Calculated properties

TlSbO3 in P-31c | r2SCAN (remark: without LO-TO splitting) | highest optical phonon frequency at Γ 660 cm^-1
hexagonal lanthanum oxysulfide | HSE06 (remark: without LO-TO splitting) | highest optical phonon frequency at Γ 413 cm^-1
TiNa2O3 in No. 15 | r2SCAN (remark: without LO-TO splitting) | highest optical phonon frequency at Γ 797 cm^-1
TaTlI2Cl6 in No. 2 | r2SCAN+rVV10 (remark: without LO-TO splitting) | highest optical phonon frequency at Γ 379 cm^-1